Calculated properties

reaction N2* → 2 N* on Al-terminated Al3Ta(110); rev-vdW-DF2; N-N distance in the transition state (breaking bond) 1.79 Å; magnitude of the transition state's imaginary frequency (rigid slab) 456 cm-1; net Bader charge on the adsorbate in the transition state -3.17 e; zero-point correction to the forward barrier -0.04 eV
a-In-Zn-O (cation ratio In:Zn = 2:1), Zn atom (neighbours O at 2.04, 2.04, 2.06, 2.25 and 2.30 Å; nearest metal In at 3.01 Å; 2.76 Å from the defect) at interstitial H (charge +1; as a hydroxyl; nearest metals Zn at 2.4 Å, In at 2.7 Å, In at 2.7 Å, Zn at 2.8 Å and In at 2.9 Å); DFT-r2SCAN (remark: such values missed their lab check; a learned potential made the glass; includes a lasting rearrangement of the glass; the sign means little, as η is near 1); quadrupole coupling C_Q of ⁶⁷Zn 20.1 MHz; field-gradient asymmetry η 0.93
the gas-phase reaction MnBr2 → MnBr + Br; a collision-limit estimate on CCSD(T)//PBE0-D3(BJ) (remark: not checked against measurements); log10 of an upper bound on the high-pressure rate constant in s⁻¹ (200 °C) -25.1; log10 of an upper bound on the high-pressure rate constant in s⁻¹ (300 °C) -17.8; log10 of an upper bound on the high-pressure rate constant in s⁻¹ (400 °C) -12.7
amorphous InGaZnO4 (cooled at 270 K/ps), Zn atom (bonded to 2 O and 2 H; to 3 O without the defect; 1.61 Å from the defect) at an O vacancy holding two H (charge 0; as two H on metals; the missing O was bonded to 3 Zn; nearest metals Zn at 1.6 Å, Zn at 2.1 Å, Zn at 2.3 Å, Zn at 3.1 Å and In at 3.7 Å); LAK on r²SCAN geometries (remark: such values missed their lab check; a learned potential made the glass); quadrupole coupling C_Q of ⁶⁷Zn 27.4 MHz
isolated neutral Zr–Tc atom pair, lowest electronic state found, spin-unrestricted; scalar-relativistic ωB97M-V (remark: unlike r2SCAN's); net number of unpaired spins (0.4 Å apart) 3
Cl abstraction from Cp2ScCl* by Al(CH3)3* yielding Cp2Sc* and Al(CH3)3Cl* on the Al/Sc termination of Al3Sc(111); optB88-vdW//rev-vdW-DF2 (remark: the same calculation in rev-vdW-DF2 missed its lab check; a lower path, on which other bonds change too, may exist; only an estimate, as no saddle converged); activation barrier from the separately adsorbed reactants 0.56 eV
(0001) plane of graphite, one impact of a neutral 66 eV Ar atom, incident along the normal, on a line that passes 0.70 Å from C at the top and 0.72 Å from C at the top, slab at 0 K, depths below the host's highest atom, negative above it; r²SCAN molecular dynamics (remark: one trajectory, not a mean); gain in potential energy (at 0.7 fs) -0.02 eV; gain in potential energy (at 4.4 fs) 0.31 eV; gain in potential energy (at 8 fs) 3.06 eV; gain in potential energy (at 11.9 fs) 13.82 eV; gain in potential energy (at 15.5 fs) 26.71 eV; gain in potential energy (at 16.5 fs) 28.31 eV
gas-phase reaction Ru(C2H5)Cp(CO) + Si(OH)3(Si(OH)3) → Ru(Si(OH)3)2(C2H5)Cp(CO), second reactant: a molecular model of an oxygen vacancy, which is an Si-Si bond; surface modeled: silica; ωB97X-D3(BJ); reaction entropy at 298 K and 1 bar -224.6 J/(mol K); zero-point contribution to the reaction enthalpy 18.7 kJ/mol
gallium(III) nitride (GaN), Fe dopant on a Ga site (FeGa), in its lowest form at each charge; DFT-HSE06 (remark: not checked against measurements); transition level above valence band (0/-1) 2.74 eV; pressure coefficient of the transition level's height above the valence band (0/-1) 13 meV/GPa; pressure coefficient of the transition level's depth below the conduction band (0/-1) 25 meV/GPa; vs expt.: GaN (wurtzite, P63mc): defect level below the conduction band = 0.7 eV (for Fe, deep acceptor)
clean Cu(111), reaction HfCp(NMe2)3 → C11H22HfN3* + H* (by C-H scission; HfCp(NMe2)3 = (cyclopentadienyl)tris(dimethylamido)hafnium) at a full inhibitor layer of diethyl sulfide (bound by Et2S → C4H9S* + ½ H2; 2.7 per nm²), 1.48 nm² cell, gas at 10 Pa; transition-state theory on optB88-vdW//r²SCAN+rVV10 (remark: not checked against measurements; a product has no bond to the surface, and might desorb; an unconfirmed saddle; assumes that the H is carried off; with estimated vibrations); log10 of the net rate per site in s⁻¹, ignoring competing reactions (150 °C) -7.4; log10 of the net rate per site in s⁻¹, ignoring competing reactions (250 °C) -6.5; log10 of the net rate per site in s⁻¹, ignoring competing reactions (350 °C) -5.8
gaseous tetrakis(ethylmethylamido)tin (Sn(NEtMe)4), C atom (bonded to 3 H and C; one of 4 alike), isolated molecule; HSE06 ΔSCF on r²SCAN+rVV10 geometries; core-level C 1s binding energy (from the vacuum level, calibrated to one measured line) 290.06 eV; core-level C 1s binding-energy shift (relative to C bonded to 4 H in gaseous CH4) -0.78 eV
single PtSe2 sheet on a polar monolayer Ga2Se3 substrate of the α-In2Se3 structure type, 1×1 on 1×1 cells, the polar layer strained to fit, the polar layer's dipole towards PtSe2, which lies on its fourfold side; r²SCAN+rVV10 (remark: not checked against measurements); valence band offset (PtSe2's edge minus the polar layer's) -0.885 eV; valence band edge of PtSe2 relative to the vacuum below the polar layer -7.043 eV; conduction band edge of PtSe2 relative to the vacuum below the polar layer -5.480 eV